r²SCAN+D3(BJ)-ATM run on CaBiS2Br (C2/m), As_{S} center (4-fold site), 1 out of 12 finished: net spin moment of the cell = 1 μB, largest spin moment on one atom = 0.537 μB